Computed values

Compound	Case	Theory	Remark	Result
SiO2 on Si(001)	added Br atom (bonded to 1 Si at 2.22 Å; 0.8 Å into the amorphous SiO2 from the interface) at a Si dangling bond (backed by three Si, a model of the Pb1 centre) with added Br (charge 0; at the interface) in a stack	PBEsol ΔSCF on HSE06 geometries	atoms' shifts narrowly missed their lab check; one small model of the interface	core-level Br 3d5/2 binding energy (from the valence band maximum of Si, calibrated to one measured line) 69.01 eV
hydroxylated α-Al₂O₃(0001) surface with 5.1 terminal and 5.1 bridging OH groups per nm²	Br atom (bonded to Al of the surface; accepting an H bond from O) of reacted HBr (split into Br (on Al) and H (on O)), surface coverage 0.73 nm⁻²	r²SCAN ΔSCF on r²SCAN+rVV10 geometries	its lab check passed, but had no case like this; other products may be lower	core-level Br 3d5/2 binding energy (from the vacuum level of the adsorbate-free surface, calibrated to one measured line) 74.66 eV
CoSi₂(111) without adsorbates, its outer trilayer consisting of one Co plane between two Si planes	Br atom (bonded to Si and Co of the surface) of reacted TiBr4 (split into Br3Ti (on Co and Si) and Br (on Co and Si)), surface coverage 0.91 nm⁻²	PBEsol ΔSCF on r²SCAN+rVV10 geometries	its lab check passed, but had no case like this; other products may be lower	core-level Br 3d5/2 binding energy (from the Fermi level, calibrated to one measured line) 69.21 eV
Ir(111) (clean surface)	Br atom (bonded to Ti) of intact adsorbed TiBr4, surface coverage 0.98 nm⁻²	PBEsol ΔSCF on r²SCAN+rVV10 geometries	its lab check passed, but had no case like this	core-level Br 3d5/2 binding energy (from the Fermi level, calibrated to one measured line) 68.16 eV